Calculated properties

HfTi₂Ga in P4/mmm by r²SCAN -> formation energy -0.3 eV per atom
Cs2Y2S3Te in P3m1, -1.5% biaxial strain in the (0001) plane by LDA (VWN) -> theoretical band gap 0.7 eV